Within PET-OMat-S (machine-learned potential), rhombohedral Co$_{3}$GeSnS$_{2}$ (R$\bar{3}$m, no. 166) (remark: without LO-TO splitting) is found to have a top optical phonon of 411 cm⁻¹.
Within AM05, tetragonal Pt$_{3}$Fe$_{13}$ (P4/mmm, no. 123) is found to have a net moment of 2.26 μB per atom.
orthorhombic Ti$_{2}$ZrHfSi$_{4}$ (Pmmm, no. 47) (at 10 GPa) was studied in r2SCAN, where its density of states within about 0.2 eV of the Fermi level equals 0.487 states/eV per atom.
Within MACE-MPA-0 (machine-learned potential), orthorhombic BiSbS$_{3}$ (Pnma, no. 62) is found to have an energy of formation of -0.32 eV per atom.
Within r2SCAN, InAlBi2 (P3m1) (remark: doubtful) is found to have a density of states within about 0.2 eV of the Fermi level of 0.018 states/eV per atom.
Within PBEsol, rhombohedral Li$_{2}$I$_{3}$ (R$\bar{3}$c, no. 167) (at 8 GPa) is found to have a volume of 22.7 Å³ per atom.
As measured, Ir2Si (Pnma) at ambient pressure has a density of 17.066 g/cm³ (X-ray). Ir2Si (P63/mmc) (at 20 GPa) was studied in r2SCAN, where its lattice constant a equals 4.096 Å, its lattice constant c equals 5.326 Å, its density equals 17.70 g/cm³, its mean distance to the nearest neighbour equals 2.464 Å, its shortest distance from Si to its first shell of neighbours equals 2.365 Å and its longest distance from Si to its first shell of neighbours equals 2.365 Å.
Within PBE, orthorhombic SnZn$_{3}$Fe$_{2}$La$_{2}$ (Cmcm, no. 63) is found to have a net moment of 0.00 μB per atom.
Within optB88-vdW, Zn4TeSSe2 (P3m1) is found to have a calculated band gap of 0.30 eV.
Within GFN1-xTB (tight binding), trigonal SnSi$_{5}$C$_{6}$ (P3m1, no. 156) (remark: without LO-TO splitting) is found to have a top optical phonon of 866 cm⁻¹.
monoclinic Ge$_{8}$SSe$_{3}$Te$_{4}$ (Pm, no. 6) was studied in rev-vdW-DF2, where its mean electron mass equals 0.24 electron masses.
tetragonal MoWO$_{6}$ (P4/nmm, no. 129) (+1% biaxial strain in the (110) plane) was studied in PBEsol, where its lowest optical phonon at the zone centre (negative if imaginary) equals -234.0 cm⁻¹.